Computed values

r²SCAN predicts that the gallium–nitrogen complex (Ga_In–N_O) in bixbyite indium oxide (C1-symmetric defect with net charge -1) has a nitrogen–gallium bond distance in the defect center of 1.977 angstrom and a net integrated spin magnetization of 0 μB.